DFT results

formula  symmetry  system  method  remark  result
Ru (ruthenium)  P63/mmc  unsupported (0001) film with a thickness of 1.07 nm, made, number of atomic layers N = 5  PBEsol + non-self-consistent spin-orbit coupling on rescaled r²SCAN geometries  -  density of states at the Fermi level 1.18 states/(eV atom)
the aqueous cleavage of the Ge-S bond of Ge(OH)3-SGeH3 (a cluster model of sulfur-passivated germanium) by HCl  -  3 further explicit waters, etchant at 1 mol/L, its parts already together, associative path  LC-ωPBE-D3(BJ)/SMD//B3LYP-D4  this method missed its lab check; in ωB97M-V/SMD it lies below a neighboring minimum, so is no barrier from that side  Gibbs energy of the second transition state relative to the separated reactants (Ge-S breaks, 25 °C) 70.0 kJ/mol
amorphous multicomponent oxide with In, Ga and Zn cations in a mole ratio of 1:1:4  -  In atom (bonded to 5 O; 2.83 Å from the defect) at interstitial H (charge -1; as H on metal; nearest metals Zn at 1.7 Å, Zn at 1.7 Å, In at 2.8 Å, Ga at 3.0 Å and Zn at 3.4 Å)  HSE06 on r²SCAN geometries  such values missed their lab check, which had only other elements; a learned potential made the glass; usually not the lowest form at this charge; the sign means little, as η is near 1  quadrupole coupling C_Q of ¹¹⁵In -237 MHz
gas-phase reaction InF2Cl → InFCl + F  -  -  ωB97M(2)//PBE0-D3(BJ)  not checked against measurements  bond dissociation enthalpy at 298 K 432.6 kJ/mol
amorphous InGaZnO4  -  In atom (bonded to 5 O; 2.73 Å from the defect) at an O vacancy holding one H (charge -1; as H on metal; the missing O was bonded to 1 In and 3 Zn; nearest metals In at 1.4 Å, Zn at 2.2 Å, Zn at 2.4 Å, Zn at 3.0 Å and In at 3.2 Å)  LAK on r²SCAN geometries  such values missed their lab check, which had only other elements; a learned potential made the glass; metals trap two of the electrons, and in HSE06 such forms are almost never as stable as charge +1; includes a lasting rearrangement of the glass  quadrupole coupling C_Q of ¹¹⁵In 269 MHz
Al(CH3)Br(ads) → AlBr(ads) + CH3(ads) on Mo(321)  -  -  r²SCAN+rVV10//rev-vdW-DF2  the same calculation in rev-vdW-DF2 missed its lab check; further bonds break past the saddle  activation barrier from the adsorbed reactant 0.10 eV
V_O with added S near the a-Al2O3/a-InGaZnO4 interface  -  0.6 Å deep in a-Al2O3, measured from interface 1  HSE06  one site in one model; this method missed its lab check  isotropic S-33 hyperfine coupling of the atom with the most spin (charge state +1) 15.5 MHz
gamma-CuBr  F-43m  -  r²SCAN+rVV10//rev-vdW-DF2  not checked against measurements  harmonic free energy of formation at 200 °C (from solid Cu and Br2 gas at 1 bar) -0.302 eV/atom; harmonic free energy of formation at 300 °C (from solid Cu and Br2 gas at 1 bar) -0.272 eV/atom; harmonic free energy of formation at 400 °C (from solid Cu and Br2 gas at 1 bar) -0.243 eV/atom
the gas-phase ion-pair formation e⁻ + NiHF → NiF⁺ + H⁻ + e⁻  -  -  B2GP-PLYP-D3(BJ)//ωB97X-D3(BJ)  not checked against measurements  thermochemical threshold energy at 0 K 11.45 eV
zinc-blende-type Al0.67Sc0.33N alloyed with Ga at a cation fraction of 16.7%  -  fully relaxed Al24Sc16Ga8N48 supercell, one special quasi-random structure  HSE06 on r²SCAN+rVV10 geometries  this method missed its lab check  calculated band gap (counting any defect levels) 4.09 eV
gaseous IrH(PF3)4⁺  -  doublet, cation of: hydridotetrakis(trifluorophosphine)iridium  ωB97X-D3(BJ)  -  lowest Hirshfeld spin population on one trifluorophosphine ligand 0.05; highest Hirshfeld spin population on one trifluorophosphine ligand 0.14
hydroxylated α-Al2O3(0001) with a bridging OH density of 15.3 nm⁻²  -  band of the O-H stretch of hydrogen-bonded OH bonded to two Al and Hf (2 modes per cell) at the reacting site after the step O-H* + HfCl4 → O-HfCl3* + HCl, computational cell 1.4 nm² in area  r²SCAN+rVV10  such values missed their lab check in r2SCAN+rVV10; the product may have lower forms  harmonic wavenumber of the band's lowest mode 3372 cm-1; harmonic wavenumber of the band's highest mode 3401 cm-1
β-Si3N4(0001) termination carrying 6.0 NH2 + 6.0 NH per nm²  -  N atom (in F5H5HfN3W; bonded to W and Hf; accepting an H bond from N) of the adsorbed product of the step Hf-N-H* + WF6 → Hf-N-WF5* + HF (earlier: HfCl4 binds at N-H and loses Cl as HCl, then NH3 replaces the grafted group's Cl with NH2, releasing HCl (three times)), adsorbate coverage of 0.67 per nm²  r²SCAN on r²SCAN+rVV10 geometries  the product may have lower forms  Bader charge of N (ground state) -1.21 e; Bader charge of N (with the core hole, counting its charge) -1.03 e; adsorbate's gain of Bader electrons with the core hole (which overstates the charge transfer) 0.18
Ir(111) with 8.8 O per nm² on its terrace  -  etch step *IrO + *O → IrO2(g) (the Ir is an adatom, and takes O from the terrace), 1.02 nm² cell  r²SCAN+rVV10  not checked against measurements; a structure isn't fully relaxed; the open-shell product is less sure  desorption energy of the gaseous product 3.56 eV
SiHOH* on tetragonal MoSi2(110) (Mo/Si termination)  -  -  rev-vdW-DF2  -  net Bader charge on the adsorbate -0.29 e; work function change on adsorption (one adsorbate per 1.25 nm²) -0.02 eV; highest harmonic wavenumber of the adsorbate 3712 cm-1
loss of H⁺ from gas-phase SbHCl⁺ leaving neutral SbCl  -  -  ωB97M-V//ωB97X-D3(BJ)  not checked against measurements  dissociation energy at 0 K 7.50 eV